Computed values

When Cs2LiRhBr6 in P-3m1 is calculated with r²SCAN+rVV10, the Brillouin figure (n⁷p²/ρv)_max is 709.3 10⁻⁹ m² s/kg, the pressure dependence of the mean index of refraction d⟨n⟩/dP is 57.31 10⁻³ per GPa, the maximum stress-optic coefficient is 27.29 per TPa and the maximum acousto-optical figure of merit n⁶p²/(ρv³) for longitudinal sound waves is 113 10⁻¹⁵ s³/kg.
When Li4HgP2 in R-3m is calculated with DFT-HSE06, the calculated energy gap is 1.10 eV.
We ran DFT-HSE06 on double perovskite Ba2MgTeO6 and found that its magnetic moment is 0.00 μ_B/atom.
We ran r²SCAN+rVV10 on BaSiN2 in Cmce and found that its DOS effective mass of electrons m_de is 2.40 m_e, its m*_e along the lightest axis is 0.78 m_e, its electron effective mass in the heaviest direction is 1.13 m_e, its energy separation to the next conduction band at the CBM is 0.40 eV, its DOS effective mass m_d* for holes is 1.24 m_e and its lowest hole effective mass in any crystal direction is 0.67 m_e.
When CaAg2Cl4 in Cmmm is calculated with DD-r²SCANH with spin-orbit coupling, the E_g^dir − E_g (DD-r2SCANH) is 0.02 eV.
When Ba2PBr in R-3m is calculated with r²SCAN+rVV10, the Brillouin figure (n⁷p²/ρv)_max is 872.2 10⁻⁹ m² s/kg, the pressure dependence of the mean index of refraction d⟨n⟩/dP is 30.17 10⁻³ per GPa, the maximum stress-optic coefficient is 15.1 per TPa and the maximum acousto-optical figure of merit n⁶p²/(ρv³) for longitudinal sound waves is 48.79 10⁻¹⁵ s³/kg.
We ran AMSET in r²SCAN with spin-orbit coupling on Ca3TeBr4 in P-3m1 (temperature: 300, carriers: holes, doping: 19) and found that its AMSET-calculated hole mobility μ_h at 300 K is 15 cm² V⁻¹ s⁻¹ and its p-type Seebeck coefficient S (10¹⁹ cm⁻³, 300 K, AMSET) is 271 uV/K.
We ran DFT-r2SCAN on K2BeSnSb2 in R3m and found that its E_form is -0.39 eV/atom.
We ran DFT-r2SCAN on KInS2 in R-3m (remark: without LO-TO splitting) and found that its highest-frequency Γ mode without LO–TO splitting is 289 cm⁻¹.
We ran r²SCAN+rVV10 on BaCrTe2 in Cmcm and found that its E_form is -1.09 eV/atom.
When scheelite-type HfSiO4 is calculated with DFT-r2SCAN, the ion-clamped dielectric constant (r²SCAN) is 4.02. In the lab, HfSiO4 (phase not stated) shows an electronic permittivity of 3.8.
We ran the Wannier-Mott model (on r²SCAN's masses and permittivity) on Sr2BiAlO6 in Fm-3m and found that its Wannier-Mott exciton binding energy is 0.131 eV and its Wannier exciton Bohr radius a_X is 12.8 Å.
We ran DFT-r2SCAN on ZrSb in P6_3/mmc and found that its bulk resistivity at room temperature is 42.4 μΩ cm.
When orthorhombic BeSiN2 is calculated with DFT-r2SCAN, the static k value is 8.4.
When SnClF in Pnma is calculated with r²SCAN+rVV10, the crystal density is 4.35 g/cm³, the signed distance to the hull of all other phases (positive above) is -5 meV/atom and the E_coh per atom is 3.74 eV/atom.
We ran r²SCAN+rVV10 on Y8Ru4N3 in P4mm (remark: the magnetic order is undecided) and found that its largest site-resolved magnetic moment is 1.02 μB, its saturation magnetisation μ_0M_s is 0.06 T, its absolute value of the spin polarization at E_F is 9 % and its energy of the lowest non-ferromagnetic order relative to the ferromagnetic state is 0.0 meV per magnetic atom.
When RbGeClF3 in Cm is calculated with DFT-r2SCAN, the E_form is -2.45 eV/atom.
We ran r²SCAN, of the electrons alone, at long wavelengths on Pb2SBr2 in P-3m1 and found that its birefringence Δn is 0.427 and its refr. index is 2.531.
We ran DFT-PBEsol on Li2In3 in P4/mmm and found that its E_form is -0.25 eV/atom.
When YRh3Si2 in Cmmm is calculated with r²SCAN+rVV10, the magnetic moment is 0.00 μ_B/atom.
When Tb2Pd2In in P4/mbm is calculated with a learned potential, Reuss's bound at 300 K, on a structure that the potential relaxed and DFT didn't, the K_R (300 K, MLIP) is 93.1 GPa.
When TcRhSb2 in Pmn2_1 is calculated with r²SCAN+rVV10, the volume per atom is 18.5 Å³ per atom.
When PbTe in P63/mmc (temperature: 600, bands: hse06) is calculated with Boltzmann transport with scattering in proportion to the density of states (r²SCAN's bands fitted to HSE06's, with spin-orbit coupling), the Seebeck coefficient S at 600 K and zero doping for a scattering rate proportional to the density of states is -71 uV/K.
We ran r²SCAN with independent particles and vdW-DF3-opt2's gap on CaSnS2 in P4/nmm and found that its IPA optical dielectric constant is 15.04 and its spread of the absorption onset energy E_onset between polarisations is 1.30 eV.